First-principles data

## ZnF(H2O)5⁺ (aq), octahedral structure, 2S + 1 = 1
B3LYP-D4/C-PCM with 12 explicit outer waters results
average bond distance r(Zn–F): 2.073 Å
mean Zn–O(aqua) distance: 2.151 Å
total number of HBs donated to the outer solvating waters: 10
number of H-bonds accepted from outer-shell waters: 6